Al3 As6 In4 P1 (R3m, #160), neutral In self-interstitial, 42-atom host supercell, chemical potentials taken from the elemental phases | PBEsol | ΔE_f 2.86 eV
Al3 Mg3 Rh1 Si2 (P-62m, #189), (10-10) face, 17.4 Å thin film | HISS (remark: doubtful: it includes the strain energy of another functional's geometry) | surface energy per unit area 1.02 J m-2
Ru3PtGa4 (R-3m), neutral Ru vacancy (14-fold site), 32-atom cell, from the pure elements | HSE06 (remark: doubtful: it includes the strain energy of another functional's geometry) | ΔE_f 1.25 eV
Au3 Mg1 Zn4 (C2/m, #12), (010) face, 7.3 Å thin film | HSE06 (remark: doubtful) | electronic density of states near the Fermi level (within about 0.2 eV) 0.275 states/eV per atom
CuPt-ordered Ga2PAs, (11-20) face, 3.9 Å thin film | HSEsol | ionization potential 5.90 eV
Hf2V3Rh (R-3m), Zr substituting for Hf, 1 in 8 | PET-OMat-S (machine-learned potential) | substitution energy 0.09 eV
Cu1 Nb12 Pb3 (Fm-3, #202) | HSEsol | calculated band gap 0.00 eV
Ba4 Br1 H1 N2 (R-3m, #166), (11-20) face, 10.0 Å thin film | r²SCAN+D3(BJ)-ATM | conduction band minimum below the vacuum level 1.07 eV